Calculated properties

According to r2SCAN ΔSCF, a Zn atom (neighbours O at 1.93, 1.96, 2.17 and 2.38 Å; H at 1.66 Å; nearest metal In at 2.65 Å; 1.66 Å from the defect) at an O vacancy holding one H (charge -1; as H on metal; the missing O was bonded to 1 In, 1 Ga and 1 Zn; nearest metals Zn at 1.6 Å, In at 2.0 Å, Ga at 2.5 Å, Zn at 3.1 Å and Zn at 3.5 Å) in melt-quenched amorphous InGaZnO4 (quench rate 270 K/ps) (remark: not checked against measurements; a learned potential made the glass; it may ionize in a larger cell; metals trap two of the electrons, and in HSE06 such forms are almost never as stable as charge +1; includes a lasting rearrangement of the glass; without the cell's charged background, about 0.2 eV higher per unit of positive charge) has a XPS chemical shift ΔE_b of the Zn 2p level relative to its mean in the defect-free film of 0.23 eV.